Calculated properties

formula & symmetry & case & method & remark & result \\
\hline
Rh2Si & Pnma & (102) surface, outer planes as cut: Rh/Rh/Rh/Si at depths of 0.0/0.4/0.9/1.1 Å, axes: 5.5 × 3.9 × 7.4 Å & optB88-vdW//rev-vdW-DF2 & not checked against measurements & work function φ 4.93 eV \\
interstitial H in amorphous In-Zn oxide (In:Zn = 2:1) & - & mean over sites & DFT-HSE06 & a learned potential made the glass; not checked against measurements; some of its traps are shallow in r2SCAN, and may ionise in a larger cell & energy of a hydroxyl with two nearby trapped electrons relative to the hydride in charge state -1 -0.56 eV \\
Al$_{0.67}$Sc$_{0.33}$N (wurtzite), Ca content 8.33% and Si content 8.33% of cation sites & - & stress-free, one quasi-random Al24Sc16Si4Ca4N48 cell & r2SCAN+rVV10 & - & mean q$_{B}$(Al) 2.49 e; mean q$_{B}$(Sc) 1.88 e; mean q$_{B}$(Si) 3.10 e; mean q$_{B}$(Ca) 1.42 e; mean q$_{B}$(N) -2.25 e \\
a-In–Ga–Zn–O with cation ratio In:Ga:Zn = 2:2:1 & - & O atom (bonded to 1 In and 2 Ga; 2.70 Å from the defect) at interstitial H (charge -1; as H on metal; nearest metals In at 1.8 Å, Ga at 2.7 Å, In at 2.9 Å, Ga at 3.3 Å and Ga at 3.7 Å) & DFT-r2SCAN & such values missed their lab check; a learned potential made the glass; usually not the lowest form at this charge; includes a lasting rearrangement of the glass & ¹⁷O quadrupole coupling C_Q (eQV_zz/h) 6.03 MHz; η$_{Q}$ 0.14 \\
iron (Fe) & Im$\bar{3}$m & in tension along [100], other stresses relaxed & DFT-PBEsol & - & length of the most stretched Fe–Fe bond at 22.5% tensile strain 3.415 Å \\
gas-phase dissociation MgH(OEt) → Mg(OEt) + H & - & - & B2GP-PLYP-D3(BJ)//ωB97X-D3(BJ) & not checked against measurements & ΔE$_{diss}$(0 K) 2.86 eV \\
Ru(0001) with 4.0 F per nm² on its terrace & - & etch step *RuO + *F → RuOF(g) (the Ru is an adatom, and takes F from the terrace), 1.01 nm² cell & RPBE//r2SCAN+rVV10 & not checked against measurements; a structure isn't fully relaxed; its electronic state is in doubt & energy change of the surface reaction up to the adsorbed products, without desorption 0.04 eV \\
interstitial-type H defect near the boundary of non-crystalline SiO$_{2}$ on non-crystalline InGaZnO$_{4}$ & - & 0.6 Å into the amorphous SiO2 from interface 2, bonded to 1 O at charge +1, bonded to 1 Si at charge -1 & HISS & one site in one model; one charge is only metastable; its depth differs with its charge; the same calculation in HSE06 missed its lab check & ε(+1/-1) − E$_{VBM}$, a-InGaZnO$_{4}$ 3.83 eV \\
a-In–Ga–Zn–O with cation ratio In:Ga:Zn = 2:1:1 & - & O atom (bonded to 1 In and 2 Ga; to 2 In and 2 Ga without the defect; 2.57 Å from the defect) at an O vacancy holding two H (charge +2; as one H on metal and a hydroxyl; the missing O was bonded to 2 Ga and 1 Zn; nearest metals Ga at 1.8 Å, Ga at 1.9 Å, Zn at 2.1 Å, Ga at 2.5 Å and Ga at 3.7 Å) & DFT-r2SCAN & such values missed their lab check; a learned potential made the glass & ¹⁷O quadrupole coupling C_Q (eQV_zz/h) 4.29 MHz; η$_{Q}$ 0.49 \\
HZO (HfZrO$_{4}$) & Pc & Pt diffusing interstitially, an ordered alloy, path: the lowest for long-range travel along one line, charge 0 & DFT-PBEsol & a rival form or path lies close; not checked against measurements & pressure derivative of the migration barrier, dE_m/dP -0.2 Å^3; ∂E$_{m}$/∂ε$_{biax}$ in the (001) plane, tensile strain positive -100 meV/%; strain derivative of the migration barrier for uniaxial stress along [100] (tensile strain positive) -82 meV/% \\
W(CO)$_{6}$ adsorbed on the clean anatase TiO$_{2}$(101) surface & - & coverage 0.86 per nm², intact & HSE06-D3//r2SCAN+rVV10 & not checked against measurements & E$_{ads}$ (negative for stable adsorption) -0.99 eV \\
gaseous TaCl5(NMe3)⁻ & - & doublet, anion of: pentachloro(trimethylamine)tantalum & ωB97X-D3(BJ) & - & zero point energy (ZPE) 3.558 eV \\
I-covered Mo(110) (3.6 I atoms per nm² on the terrace) & - & etch step *MoI3 + *I → MoI4(g) (the Mo is an adatom, and takes I from the terrace), 1.12 nm² cell & RPBE//r2SCAN+rVV10 & not checked against measurements & kinetic barrier 0.15 eV; reverse activation energy from the adsorbed products 0.22 eV \\
CaPd2Si2 & I4/mmm & r2SCAN structure & HSE06 + Boltzmann transport with a constant mean free path & the same calculation in r2SCAN missed its lab check & apparent charge-carrier density from the modulus of the mean Hall constant at 295 K 13.9 ×10²² cm⁻³; Hall mobility at 295 K divided by the mean free path in nm 0.402 cm2/V·s \\
interstitial H in amorphous In-Ga-Zn-O with an In:Ga:Zn atomic ratio of 1:2:1 & - & 171-atom sample no. 8, Fermi level at the conduction band minimum, against ½H2 & DD-PBE0 & a learned potential made the glass; not checked against measurements & min. E$_{f}$ over sites (charge state +1) -0.66 eV; minimum E$_{form}$ over sites (q = -1, non-hydride structures omitted at q = -1) -0.61 eV \\
β-Si$_{3}$N$_{4}$(10$\bar{1}$0) surface with 4.5 NH$_{2}$ and 4.5 NH groups per nm² & - & surface N atom (bonded to H and Si, and to Hf of the adsorbate; donating an H bond to N; level with the adsorbate-free surface's top heavy atom) beside the adsorbed product of the step N-H* + HfCl4 → N-HfCl3* + HCl, coverage 0.76 per nm² & r2SCAN ΔSCF on r2SCAN+rVV10 geometries & its lab check passed, but had no case like this; the product may have lower forms & N 1s binding energy (referenced to the vacuum level of the adsorbate-free surface, calibrated to one measured line) 401.07 eV; ΔBE(N 1s) vs. the substrate peak -0.28 eV; N 1s BE shift from the substrate line (initial-state part only) -0.37 eV; final-state contribution to the N 1s core-level shift relative to the substrate peak 0.09 eV \\